First-principles data

Formula, Space group, System, Theory, Remark, Density of states at the Fermi level [states/eV per atom]
Au₄PbSnP₄, "Amm2, orthorhombic", (001)-plane biaxial strain: -2.25%, r2SCAN, doubtful, 0.308